{"compound": "NiYSiN (100) surface", "space_group": "P4/nmm", "system": "9.0 Å thick layer", "method": "r2SCAN meta-GGA", "work function [eV]": 3.60}
{"compound": "Al₄CuRh₅ (110) surface", "space_group": "P4/mmm", "system": "8.4 Å thick layer", "method": "HSE06 hybrid DFT", "work function [eV]": 4.69}
{"compound": "NiBiSe", "space_group": "P213", "system": "(001) surface, 9.2 Å film", "method": "HSE06 hybrid DFT", "work function [eV]": 4.44}
{"compound": "Sc3Se2S", "space_group": "Immm", "system": "(100) surface, 5.6 Å film", "method": "HSE06 hybrid DFT", "work function [eV]": 2.84}
{"compound": "Al₃Ag₄ (11-20) surface", "space_group": "R3m", "system": "4.4 Å thick layer", "method": "HSE06 hybrid DFT", "work function [eV]": 4.36}
{"compound": "La₄CaN₄ (101) surface", "space_group": "I4/m", "system": "8.9 Å thick layer", "method": "WC", "work function [eV]": 0.66}
{"compound": "Ag₅La₄Sr", "system": "(110)-cut slab, thickness ≈ 8 Å", "method": "DFT (PBEsol)", "work function [eV]": 2.96}
{"compound": "NiTi₂ (101) surface", "space_group": "I4/mcm", "system": "13.2 Å thick layer", "method": "HSE06 hybrid DFT", "work function [eV]": 3.71}
{"compound": "NbTiHf₂N₄ (100) surface", "space_group": "I-4m2", "system": "11.0 Å thick layer", "method": "r²SCAN+SOC", "work function [eV]": 2.49}
{"compound": "ZnHf₂C", "system": "(10-10)-cut slab, ~8 Å thick, indexed on the ordered crystal's axes, outermost Zn replaced by Sn", "method": "DFT (PBEsol)", "work function [eV]": 4.07}
{"compound": "CuAgCo₂ (11-20) surface", "space_group": "R3m", "system": "7.8 Å thick layer", "method": "DFT (PBEsol)", "work function [eV]": 4.36}
{"compound": "GaN (gallium nitride)", "system": "(110)-cut slab, thickness ≈ 8 Å", "method": "vdW-DF3-opt1", "work function [eV]": 4.92}
{"compound": "LaRhIn2", "space_group": "Cmcm", "system": "(001) surface, 7.9 Å film", "method": "r²SCAN+SOC", "work function [eV]": 3.89}
{"compound": "Zn2ZrGe2", "space_group": "Cmcm", "system": "(100) surface, 7.6 Å film", "method": "SG4", "work function [eV]": 4.40}
{"compound": "Sn₄Al (001) surface", "space_group": "Ccce", "system": "13.2 Å thick layer", "method": "DFT-LDA", "work function [eV]": 4.45}
{"compound": "ZnCoIr₂ (11-20) surface", "space_group": "R3m", "system": "6.7 Å thick layer", "method": "DFT (PBEsol)", "work function [eV]": 4.62}
{"compound": "SnVSe₄", "system": "S atom occupying a Se lattice site (S_{Se}) (next to 2 Sn and 1 V) in a sheet, 4.17% S substitution", "method": "r2SCAN meta-GGA", "remark": "doubtful: the cells may differ in a second way, such as a distortion that only some of them made, so their differences needn't come from the stated change", "work function [eV]": 5.92}
{"compound": "Pb₂CGe (11-20) surface", "space_group": "R3m", "system": "6.1 Å thick layer", "method": "DFT (PBEsol)", "work function [eV]": 3.35}
{"compound": "CoCaSi (100) surface", "space_group": "P4/nmm", "system": "17.4 Å thick layer", "method": "MS-PBEl", "work function [eV]": 3.24}
{"compound": "Fe₆MgGe₄", "system": "(0001)-cut slab, ~13 Å thick, indexed on the ordered crystal's axes, outermost Ge replaced by Pb", "method": "DFT (PBEsol)", "work function [eV]": 4.16}
{"compound": "MoTi (100) surface", "space_group": "Pmmn", "system": "11.1 Å thick layer", "method": "HSE06 hybrid DFT", "work function [eV]": 4.50}
{"compound": "In₃Te (11-20) surface", "space_group": "R-3m", "system": "6.2 Å thick layer", "method": "HSE03+SOC", "work function [eV]": 3.93}
{"compound": "RhTa₄", "system": "(110)-cut slab, ~10 Å slab cut parallel to {310} of the cubic parent structure, with Nb occupying the outermost Ta sites", "method": "r2SCAN meta-GGA", "work function [eV]": 3.79}
{"compound": "LaTlI", "system": "Ra substituting for La in a sheet, 1 in 8", "method": "r2SCAN meta-GGA", "work function [eV]": 4.28}